Crystal & Case & Theory & Remark & Result \\
\hline
amorphous HfO2 with 6.7 OH per nm², carrying the product of Ru(chd)(CO)3 → Ru(chd)(CO)2* + CO & reaction Ru(chd)(CO)2* + H2 → RuH(CO)2(chd·H)* (and then RuC8H10O2 leaves to the gas), 1.19 nm² cell & ωB97M-V//r²SCAN+rVV10 & not checked against measurements; one patch of a glass that a learned potential made & reaction energy to the adsorbed products, relative to the separated reactants -0.37 eV; reaction energy from the separated reactants to the separated products 0.73 eV; reaction energy for desorption of the gaseous product 1.10 eV \\
bare TiN(100) surface & reaction [C5H7O2]* + Ru(cymene)(chd) → [C5H7O2]Ru(cymene)* + chd (Ru(cymene)(chd) = (1,3-cyclohexadiene)(p-cymene)ruthenium) at a full inhibitor layer of acetylacetone (enol) (bound by Hacac → C5H7O2* + ½ H2; 3.4 per nm²), 1.78 nm² supercell, gas pressure 10 Pa & transition-state theory on r²SCAN+rVV10 & not checked against measurements; from a constrained structure, not a true saddle; its electronic state is in doubt; the final products' energy is unknown; with estimated vibrations & log10 of the net rate per site in s⁻¹ at 150 °C, for this reaction in the absence of competing ones -58.7; log10 of the net rate per site in s⁻¹ at 250 °C, for this reaction in the absence of competing ones -48.0; log10 of the net rate per site in s⁻¹ at 350 °C, for this reaction in the absence of competing ones -40.6 \\